CaCu₂Si₂ (space group I4/mmm) / r2SCAN, from the Fermi surface / average Drude plasma frequency 5.96 eV
Ca₂NiSe (space group Cmcm) / r2SCAN, from the Fermi surface / average Drude plasma frequency 2.10 eV
UGa3 (space group Pm-3m) / r2SCAN, from the Fermi surface / average Drude plasma frequency 5.16 eV
La₂SbCl₂ (space group P3̄m1) / r2SCAN+rVV10, from the Fermi surface / average Drude plasma frequency 2.72 eV
Fe3GaC (space group R-3m) / r2SCAN, from the Fermi surface / average Drude plasma frequency 1.69 eV
NiBi6Br (space group Cm) / r2SCAN+rVV10, from the Fermi surface / average Drude plasma frequency 2.17 eV
Ca2AuIn (space group P4/mmm) / r2SCAN, from the Fermi surface / average Drude plasma frequency 5.57 eV
KPd₆B₂ (space group P3̄1m) / r2SCAN, from the Fermi surface / average Drude plasma frequency 5.01 eV
NaMnCdGe₂ (space group P2₁/m) / r2SCAN, from the Fermi surface / average Drude plasma frequency 2.78 eV
antiperovskite Fe₃RhN / r2SCAN, from the Fermi surface / average Drude plasma frequency 3.35 eV
V₇Pt (space group Pm3̄) / r2SCAN, from the Fermi surface / average Drude plasma frequency 3.80 eV
Ni₃P (space group I4̄) / r2SCAN, from the Fermi surface / average Drude plasma frequency 2.61 eV
NaLi₂NiGe₃ (space group Cmcm) / r2SCAN+rVV10, from the Fermi surface / average Drude plasma frequency 2.99 eV
K₂RhP₂ (space group Cmcm) / r2SCAN+rVV10, from the Fermi surface / average Drude plasma frequency 2.25 eV
CaAg₂Si₂ (space group I4/mmm) / r2SCAN, from the Fermi surface / average Drude plasma frequency 5.57 eV
AcCuSb₂ (space group P4/nmm) / r2SCAN+rVV10, from the Fermi surface / average Drude plasma frequency 4.91 eV
SrCaPd₂N₂ (space group Pmmm) / r2SCAN+rVV10, from the Fermi surface / average Drude plasma frequency 4.67 eV
Sc2TaN3 (space group P63/mmc) / r2SCAN, from the Fermi surface / average Drude plasma frequency 1.28 eV
B19 MgCd / r2SCAN, from the Fermi surface / average Drude plasma frequency 6.74 eV
YAgHg (space group Pmmm) / r2SCAN+rVV10, from the Fermi surface / average Drude plasma frequency 4.04 eV
CuW3O9 (space group P4/mmm) / r2SCAN, from the Fermi surface / average Drude plasma frequency 3.99 eV
ZrNi2Si2 (space group I4/mmm) / r2SCAN, from the Fermi surface / average Drude plasma frequency 5.37 eV
Sc₄CI₅ (space group C2/m) / r2SCAN+rVV10, from the Fermi surface / average Drude plasma frequency 1.55 eV
TaVAl6 (space group P4/mmm) / r2SCAN, from the Fermi surface / average Drude plasma frequency 1.47 eV